DFT results

Within HSE03, CoNi2Au3Sn6 (100) (C2/m, #12) (slab thickness = 19.0 Å) is found to have a work function of 4.6 eV.
Within r²SCAN+rVV10, Y4Al2O (100) (I4/mmm, #139) (slab thickness = 9.1 Å) is found to have a work function of 3.1 eV.
CaRhAsF (101) (P4/nmm, #129) (slab thickness = 10.8 Å) was studied in r²SCAN+D3(BJ), where its work function equals 4.0 eV.
Within HSE06, a (100) film of Mn2ZrGe2 (about 8 Å thick (on the ordered crystal's own axes)) (remark: doubtful) is found to have a work function of 4.5 eV.
Co2Ga2Ge (10-10) (P-3m1, #164) (slab thickness = 13.7 Å) was studied in OFR2, where its work function equals 4.5 eV.
Within LDA, CaZn2Al2 (110) (P4/nmm, #129) (slab thickness = 4.1 Å) is found to have a work function of 3.8 eV.
Fe3Co2Ni (11-20) (P3m1, #156) (slab thickness = 6.1 Å) was studied in r2SCAN (remark: not the ground state), where its work function equals 4.0 eV.
Within r2SCAN, a slab model of the (0001) surface of Co2AlGe2 (~9 Å thick, indexed on the ordered crystal's axes, outermost Ge replaced by Sn) is found to have a work function of 4.2 eV.